DFT results

| formula | symmetry | system | functional | result |
|---|---|---|---|---|
| cubic Au7Cr | Fm-3m | - | r²SCAN | density 17.14 g/cm³; energy above competing phases 29 meV/atom; cohesive energy 3.45 eV/atom; states at Fermi level 0.25 per eV per atom |
| tetragonal RhNb2Hf2 | I4/mmm | Re in dilute solid solution | r²SCAN | heat of solution of Re -1.04 eV; heat of solution of Re at saturation 0.00 eV; change of volume by one atom of Re -4.7 Å³ |
| tetragonal SnGaCuS4 | I-4 | (101) face | r²SCAN | surface energy 0.51 J/m² |
| orthorhombic CuPt2Ti | Pmmn | - | r²SCAN | shear modulus 81 GPa; Young's modulus 217 GPa |
| monoclinic In3PdMg6 | P2_1/m | (31-1) face | BEEF-vdW, on RPBE's structures | adsorption energy of OH by BEEF-vdW -1.87 eV; adsorption energy of Cl by BEEF-vdW -2.07 eV; adsorption energy of Cl less that of OH by BEEF-vdW -0.20 eV |
| rhombohedral SnGe4Te4Se | R3m | - | r2SCAN+rVV10 | calculated band gap 0.58 eV |
| VSe | Pnma | no spin | r²SCAN | density 6.77 g/cm³; cohesive energy 4.28 eV/atom; states at Fermi level 0.475 per eV per atom |
| tetragonal SnAg4Se5 | I4/m | - | r²SCAN | formation energy -0.19 eV per atom |
| HoIrSn | P-62m | - | r²SCAN | spin polarisation of the current, negative for the minority spin 0.00 %; lowest plasma frequency of any direction 2.89 eV; highest plasma frequency of any direction 4.28 eV; resistivity times mean free path 18.3 10⁻¹⁶ Ω m²; resistivity times mean free path, along the best axis 11.5 10⁻¹⁶ Ω m²; resistivity times mean free path, along the worst axis 26.1 10⁻¹⁶ Ω m² |
| monoclinic Hf3ScS6 | C2/m | (131) face | GGA-PBEsol | work function 3.96 eV |
| Cs3K | P63/mmc | (0001) surface | r2SCAN+rVV10 | surface energy 0.10 J/m² |
| Mn2TaSe6 | P-31m | - | r²SCAN | net magnetic moment 0.78 μB per atom |
| CuMg9O10 | C2/m | (30-1) surface | r2SCAN+U+rVV10 | surface energy 1.22 J/m² |
| orthorhombic SiTe | Pnma | - | r2SCAN+D4 | density 4.81 g/cm³; energy above competing phases 349 meV/atom |
| TiPdSi | Pnma | - | r²SCAN | bulk modulus 179 GPa |
| YHf2N3 | P63/mmc | - | r²SCAN | shear modulus 150 GPa; Young's modulus 369 GPa |